Computed values

orthorhombic Bi3PtBa (space group Pmn21); r²SCAN+rVV10 (remark: metallic, and in good metals electrons carry most of the heat); ratio of bulk to shear moduli (K/G): 3.89; speed of longitudinal sound waves: 2.73 km/s; shear wave velocity: 1.19 km/s; average sound velocity: 1.35 km/s; Debye temperature T_D: 128 K; minimum phonon thermal conductivity: 0.29 W/m-K